Computed values

Calculations on Rb2Cr3S4 in Cm (transition: Néel) with PBE force theorem, mean field yield a T_N (MFA, magnetic force theorem) of 919 K.